First-principles data

1. Y3GaSi3 (Cmcm): DFT (r2SCAN) elastic shear modulus 55 GPa, Young modulus 135 GPa
2. ordered LaIr3Ga0.125Al1.875 (Cmm2): DFT (r2SCAN) density 12.24 g cm⁻³, energy relative to competing phases 44 meV atom⁻¹, cohesion energy 6.30 eV atom⁻¹, electronic DOS g(E_F) 0.56 per eV per atom
3. BaZnBi2 (I4/mmm): r²SCAN+rVV10 volume 32 Å3/atom
4. ordered Mg0.5Hg0.25Cd0.25Se (I-4): hybrid DFT (HSE06) calculated energy gap 2.1 eV
5. Ag2MgGeS4 (Pc): r²SCAN+rVV10 elastic shear modulus 15 GPa, Young modulus 43 GPa
6. MgSnAsP (I212121): an optimally tuned hybrid (PBE-based, with a spin-orbit correction) calculated smallest vertical gap minus fundamental gap at the optimally tuned hybrid level 0.00 eV
7. TeSe6Cl2 (C2/c), N_Se defect: the study of a defect (r²SCAN+rVV10, against HSE06's band edges) ΔH_f of the defect at E_F = E_VBM + E_g/2 in its most favorable growth limit 3.00 eV
8. ordered Ga0.25Al0.75 (Pm-3m): DFT (r2SCAN) volume 16 Å3/atom